Calculated properties

monoclinic Sr3NiInO6(001) slab (space group C2/c), a half-occupied layer of Ni termination above O | r2SCAN+U | computed surface band gap: 0.68 eV
CuGa3As2Se2 (space group P-4m2) | DFT-r2SCAN | ΔH_f: -0.51 eV atom⁻¹
rhombohedral CaZr(SO4)3 (space group R3c), La atom occupying a Ca lattice site (La_Ca) | DFT-HSE06 (remark: further charges may be stable) | (0/1+) thermodynamic transition level above the valence band edge: 5.10 eV | donor ionization energy (0/1+): 0.80 eV
tetragonal HgCd3Te4 (space group I-42m), antisite Te on the Hg sublattice (Te_Hg) | DD-RSH-CAM (remark: further charges may be stable) | (1+/2+) thermodynamic transition level above the valence band edge: 0.25 eV | (1+/2+) thermodynamic transition level below the conduction band edge: 1.22 eV | (0/1+) thermodynamic transition level above the valence band edge: 0.51 eV | donor ionization energy (0/1+): 0.96 eV | (2-/0) thermodynamic transition level above the valence band edge: 1.38 eV | (2-/0) thermodynamic transition level below the conduction band edge: 0.09 eV
rhombohedral CaAg2(CO3)2(01-18) slab (space group R-3), O termination above AgO | DFT-r2SCAN | occupied surface-state energy referenced to the valence band top: 0.35 eV | mean of the two principal surface stresses (tension positive): 0.4 N/m
Sr2CuTeO6 (space group I4/m), (001) surface, ending in half a plane of Sr over O | DFT-r2SCAN | E_surf: 1.25 J/m2
monoclinic HfO2 (space group P21/c), N on O's site | DFT-r2SCAN | (2+/4+) thermodynamic transition level above the valence band edge: 0.43 eV | (1-/2+) thermodynamic transition level above the valence band edge: 0.93 eV
monoclinic HfZrO4 (space group Pc), Sc atom occupying a Hf lattice site complexed with an O vacancy (Sc_Hf–V_O), compositionally ordered alloy | DFT-r2SCAN | E_b for Sc_Hf^{0} + V_O^{2+} → (Sc_Hf–V_O)^{2+} (positive if bound): 0.44 eV | E_b for Sc_Hf^{1-} + V_O^{2+} → (Sc_Hf–V_O)^{1+} (positive if bound): 0.75 eV | E_b for Sc_Hf^{1-} + V_O^{1+} → (Sc_Hf–V_O)^{0} (positive if bound): 0.43 eV | E_b for Sc_Hf^{1-} + V_O^{0} → (Sc_Hf–V_O)^{1-} (positive if bound): 0.03 eV | E_b for Sc_Hf^{1-} + V_O^{1-} → (Sc_Hf–V_O)^{2-} (positive if bound): -0.16 eV | E_b for Sc_Hf^{1-} + V_O^{2-} → (Sc_Hf–V_O)^{3-} (positive if bound): -0.27 eV
2H-SiC, Al atom occupying a Si lattice site (Al_Si), growth conditions most conducive to defect formation | r2SCAN with HSE06 band edges | defect formation energy E^f for a mid-gap Fermi level: 0.44 eV
monoclinic InGaZnO4 (space group P2/m), Si atom occupying a Ga lattice site complexed with F in an interstitial position (Si_Ga–F_i), compositionally ordered alloy | DFT-HSE06 (remark: Si_Ga–F_i can rearrange into a lower defect) | total magnetization for charge state q = +1: 1 μB
monoclinic Sc5SiO5(20-1) slab (space group C2/m), a half-occupied layer of Sc termination above Sc2O3 | DFT-r2SCAN | workfunction: 2.54 eV
monoclinic Ti3Te4(40-1) slab (space group C2/m), a half-occupied layer of TiTe2 termination above Ti | r2SCAN+rVV10 | Δz of surface Ti (positive away from the slab center): -0.41 angstrom | Δz of surface Te (positive away from the slab center): 0.05 angstrom
monoclinic Ba2TiO4 (space group P2_1/c), Ti vacancy (V_Ti), growth conditions most conducive to defect formation | r2SCAN with HSE06 band edges (remark: further charges may be stable) | defect formation energy E^f for a mid-gap Fermi level: 1.96 eV
ilmenite TiSnO3, O vacancy (V_O), growth conditions most conducive to defect formation | r2SCAN+rVV10 with HSE06 band edges (remark: further charges may be stable) | formation energy at the VBM for charge state +2: 0.81 eV | formation energy at the VBM for charge state +1: 1.35 eV | formation energy at the VBM for charge state 0: 2.31 eV
monoclinic CuInSeS (space group Cc) | r2SCAN with HSE06 band edges | p-type pinning level above the valence band edge: -0.13 eV | depth of the n-type pinning level below E_C: -0.24 eV
SrZr(PO4)2 (space group P-1), Sr on Zr's site, in the growth that favours it most | r2SCAN with HSE06 band edges (remark: further charges may be stable) | formation energy at the VBM for charge state -1: 4.89 eV | formation energy at the VBM for charge state -2: 7.14 eV
monoclinic PbTi3O7 (space group P2_1/m), Ti interstitial (Ti_i) | DD-RSH-CAM | (3+/4+) thermodynamic transition level above the valence band edge: 2.75 eV | (3+/4+) thermodynamic transition level below the conduction band edge: 1.27 eV
Sr3Fe3Nb0.4Sb0.6Si2O14 (space group P321), randomly mixed alloy | r2SCAN+U | ΔH_mix: -0.1 meV atom⁻¹ | regular-solution coefficient of the mixing energy: -0.011 eV per shared site | net spin magnetic moment per atom: 0.22 μB/atom | density: 4.40 g cm⁻³ | relative volume deviation from Vegard's law: 0.0 %
tetragonal BaLa2MnS5(101) slab (space group I4/mcm), S termination above BaMn, from the bulk band edges | DFT-HSE06 | ionisation energy: 4.89 eV
tetragonal SrPdAgGe2(112) slab (space group I-4m2), Ge termination above SrPdAg | DFT-r2SCAN | E_surf: 0.83 J/m2
Nb3Te0.75Bi0.25 (space group Pm-3n), randomly mixed alloy | DFT-r2SCAN | average Nb–Te nearest-neighbor distance: 2.95 angstrom | average Nb–Bi nearest-neighbor distance: 2.98 angstrom
InAsS3 (space group Cmc21), Mg on In's site, in the growth that favours it most | r2SCAN+rVV10 with HSE06 band edges | formation energy at the VBM for charge state +1: 1.33 eV | formation energy at the VBM for charge state 0: 0.81 eV | formation energy at the VBM for charge state -1: 0.82 eV
wurtzite AlN (space group P6_3mc), Pt atom occupying an Al lattice site (Pt_Al) | r2SCAN with HSE06 band edges | zero-phonon line for hole capture in charge state -1: 3.04 eV | relaxation energy for hole capture in charge state -1: 0.67 eV | average phonon energy for hole capture in charge state -1: 66 meV | Huang–Rhys factor S (lower bound, hole capture, q = -1): 10.2 | classical hole capture barrier from the configuration coordinate diagram (initial charge -1): 2.11 eV | photoluminescence peak energy for radiative recombination of a valence-band hole with the defect in charge state -1: 2.37 eV
monoclinic Li3Zn2SbO6 (space group C2/m), antisite Zn on the Sb sublattice (Zn_Sb) | DFT-HSE06 | (3-/2-) thermodynamic transition level above the valence band edge: 1.45 eV | (3-/2-) thermodynamic transition level below the conduction band edge: 3.09 eV
RbBe2P3O10 (space group C2/c), F on O's site, site 8f at 0.17 0.07 0.86, in the growth that favours it most | r2SCAN with HSE06 band edges | formation energy at the VBM for charge state +1: -2.51 eV | formation energy at the VBM for charge state 0: 2.51 eV | formation energy at the VBM for charge state -1: 6.61 eV
hexagonal MoO3 (space group P6_3/m), S atom occupying an O lattice site (S_O), Wyckoff site 6h, x = 0.01, y = 0.28, z = 0.25 | DFT-HSE06 (remark: further charges may be stable) | (3+/4+) thermodynamic transition level above the valence band edge: 1.79 eV | (3+/4+) thermodynamic transition level below the conduction band edge: 2.53 eV | (2+/3+) thermodynamic transition level above the valence band edge: 2.11 eV | (2+/3+) thermodynamic transition level below the conduction band edge: 2.22 eV | (0/2+) thermodynamic transition level above the valence band edge: 2.12 eV | (0/2+) thermodynamic transition level below the conduction band edge: 2.20 eV
orthorhombic Ca2BiVO6 (space group Cmc2_1), Bi vacancy (Vac_Bi), growth conditions most conducive to defect formation | r2SCAN with HSE06 band edges | defect formation energy E^f for a mid-gap Fermi level: 3.12 eV
hexagonal ZrAuZn4(10-12) slab (space group P6/mmm), 2 Zn termination above ZrAu | DFT-r2SCAN | mean of the two principal surface stresses (tension positive): 1.9 N/m
Mg2CdSeS2 (space group Cmc21), Cd vacancy | DD-RSH-CAM | (3+/4+) thermodynamic transition level above the valence band edge: 0.02 eV | (3+/4+) thermodynamic transition level below the conduction band edge: 4.26 eV | (2+/3+) thermodynamic transition level above the valence band edge: 0.28 eV | (2+/3+) thermodynamic transition level below the conduction band edge: 4.00 eV | (0/2+) thermodynamic transition level above the valence band edge: 1.69 eV | (0/2+) thermodynamic transition level below the conduction band edge: 2.59 eV
tetragonal GdAg2Si2(101) slab (space group I4/mmm), a half-occupied layer of Gd termination above Ag | DFT-r2SCAN | mean of the two principal surface stresses (tension positive): 0.3 N/m
orthorhombic PtGeSe (space group Pca2_1), H in an interstitial position (H_i) | r2SCAN with HSE06 band edges | (0/1+) thermodynamic transition level above the valence band edge: 0.85 eV | donor ionization energy (0/1+): 0.01 eV
CaLaMg (space group P4/nmm), (101) surface, ending in CaLa over CaLa | DFT-r2SCAN | workfunction: 2.83 eV